Simulation summary

[r²SCAN0] wurtzite ZnPo, (0001) in-plane biaxial strain of +3% (remark: doubtful): calculated band gap = 1.15 eV
[r2SCAN meta-GGA] trigonal Ga2B4As3Sb3 (No. 156): hole effective mass mh* harmonically averaged over directions = 0.186 m₀, Voigt–Reuss–Hill shear modulus = 71.79 GPa, Young's modulus (Voigt–Reuss–Hill average) = 171.7 GPa, elastic stiffness coefficient c11 = 195.6 GPa, elastic stiffness coefficient c12 = 43.36 GPa
[HSE06+D3] tetragonal Ag4TeF2 (No. 139): calculated band gap = 2.53 eV
[MACE-MPA-0 (machine-learned potential)] tetragonal MoCo2Ni (No. 139): cell volume per atom = 11.6 Å³ per atom
[DFT-LDA] Ba3Ag3AuIn2 (Cm): average DOS within approximately ±0.2 eV of the Fermi level = 0.665 states/eV per atom
[GGA-PBEsol] Ba5Ga6 (P-6m2), on the lattice of Ba5Al6: elastic stiffness coefficient c33 = 45.78 GPa, elastic stiffness coefficient c44 = 14.79 GPa, polycrystalline Poisson's ratio ν (Hill average) = 0.211, polycrystalline longitudinal elastic wave velocity vl = 2.959 km s⁻¹, polycrystalline transverse sound velocity = 1.790 km s⁻¹, elastic-constant Debye temperature TD = 187.7 K
[r2SCAN meta-GGA] rhombohedral TiW2Mo4Al (No. 160): cell volume per atom = 15.6 Å³ per atom
[HSE06 hybrid DFT] rhombohedral Cd3BeSe4 (No. 160): K0 = 54 GPa
[optB86b-vdW] rhombohedral KYIn2Cl6 (No. 146), ordered R3 structure with 40% unlike-atom pairs (remark: doubtful: it includes the strain energy of another functional's geometry): total energy with respect to the R3 configuration with 100% unlike-atom pairs = 6.075 meV per atom
[HSE06 hybrid DFT] trigonal CaMg5As4 (No. 164), (0001) in-plane biaxial strain of +2%: cell volume per atom = 22.8 Å³ per atom
[HSE06 hybrid DFT] monoclinic Pt2AgAuGa4 (No. 6): average DOS within approximately ±0.2 eV of the Fermi level = 0.210 states/eV per atom
[SevenNet-l3i5 (machine-learned potential)] cubic BaCaRuBO6 (No. 216) (remark: not the ground state): lowest zone-center optical phonon frequency (negative if imaginary) = -693.9 cm-1
[r2SCAN meta-GGA] orthorhombic TiNb3C4 (No. 25): formation energy from the elements = -0.38 eV/atom
[PET-OMat-S (machine-learned potential)] tetragonal GdCo2Ge2 (No. 139) (remark: not the ground state): lowest zone-center optical phonon frequency (negative if imaginary) = 113.1 cm-1
[r²SCAN-L] cubic NbPt (No. 221): average DOS within approximately ±0.2 eV of the Fermi level = 1.559 states/eV per atom, average vF = 4.244 10⁵ m/s, ΔE relative to Pmma = 347.8 meV per atom
[r²SCAN+rVV10] hexagonal ScSe (No. 194): elastic-constant Debye temperature TD = 395.6 K